PBE0-D3(BJ)//ωB97X-D3(BJ) predicts that the product complex for the gas-phase ligand-exchange reaction NiCl2 + AlH(CH3)2 → NiHCl + Al(CH3)2Cl (S = 1) (remark: not checked against measurements) has a 298 K enthalpy referenced to the isolated reactants of -176.8 kJ mol⁻¹.
HSE06 hybrid DFT gives a substitutional Ti impurity at the Al site in Al2SbAs (P-4m2) (alloy with ordered site occupancies) a d_min(Ti–As), q = +1 of 2.49 Å, a Ti displacement from the ideal lattice site, charge state +1 of 0.14 Å, a d_min(Ti–As), q = 0 of 2.54 Å, a Ti displacement from the ideal lattice site, charge state 0 of 0.20 Å, a d_min(Ti–As), q = -1 of 2.59 Å and a Ti displacement from the ideal lattice site, charge state -1 of 0.14 Å.
r2SCAN on r2SCAN+rVV10 geometries predicts that a Cl atom (bonded to Hf, and to Hf of the surface) of intact adsorbed HfCp2Cl2 on hydroxylated monoclinic HfO2(-111), with 2.3 terminal OH and 2.3 bridging OH per nm² (coverage 0.76 per nm²) has a net Bader charge of the chlorine atom in the ground state of -0.70 e, a final-state partial charge on Cl from Bader analysis, including the charge of the core hole of -0.01 e and a gain in QTAIM electron population of the adsorbate due to the core hole (exaggerates the charge transfer) of 0.17.
transition-state theory on HSE06-D3(BJ)//r2SCAN+rVV10 gives the reaction GeH3SiH3(g) + H* → SiH3* + GeH4(g) (exchange with a surface group; the molecule's Si atom gives one of its own H atoms to the leaving group, and takes the surface's) at a surface Ge atom on H/Ge(001)-(2×1) (periodic surface cell, 2.56 nm²) (remark: not checked against measurements; a higher saddle may lie on the way; a lower path may exist) a lg(r/s⁻¹) per free surface site, gas → TS, 1 Torr, 300 °C of -12.9, a lg(r/s⁻¹) per free surface site, gas → TS, 1 Torr, 400 °C of -10.5, a lg(r/s⁻¹) per free surface site, gas → TS, 1 Torr, 500 °C of -8.7, a log10(k/s⁻¹) from the adsorbed state at 300 °C of -6.3, a log10(k/s⁻¹) from the adsorbed state at 400 °C of -3.3 and a log10(k/s⁻¹) from the adsorbed state at 500 °C of -1.1.
rev-vdW-DF2 predicts that the surface step HCOOH* → HCO* + OH* on Mo (110) precovered by 2.3 (EtCp) per nm² (cell cross-section 1.75 nm^2) (remark: this method missed its lab check on clean surfaces' barriers) has a forward activation barrier from the adsorbed reactant of 0.36 eV and a reverse activation energy relative to the separately adsorbed products of 1.65 eV.
HISS gives Cl occupying the oxygen site in a-InGaZnO4 cooled from the melt at 270 K/ps (site mean) (remark: a learned potential made the glass; not checked against measurements; a lower hop is often missed; one hop doesn't show how mobile it is; the sites that gave a value needn't be typical) a lowest single-jump migration energy of Cl (charge +1) of 1.82 eV.
HSE06 on r2SCAN geometries predicts that an O atom (bonded to 2 Ga and 1 Zn; 3.54 Å from the defect) at interstitial H (charge -1; as H on metal; nearest metals Ga at 1.6 Å, Ga at 3.3 Å, Ga at 3.4 Å, Ga at 3.5 Å and Ga at 3.5 Å) in non-crystalline Ga-Zn oxide of metal composition Ga:Zn = 2:1 (remark: such values missed their lab check; a learned potential made the glass; usually not the lowest form at this charge) has a ¹⁷O quadrupolar coupling constant C_Q of 4.78 MHz.
optB88-vdW on rev-vdW-DF2 geometries gives an ordered monolayer of the alcohol C10H5F17O (R-OH → RO* + ½ H2, R = 1H,1H,2H,2H-perfluorodecyl) on clean silver (111) surface (surface density 2.32 molecules per nm², 1 in each cell) (remark: not checked against measurements) an energy change per molecule on reaction of the gas with the uncoated surface (negative if energy is released) of -0.94 eV.